Calculated properties

- RbOsF6 (space group R-3m), on the lattice of CsOsF6: vdW-DF-C09 computed band gap 1.10 eV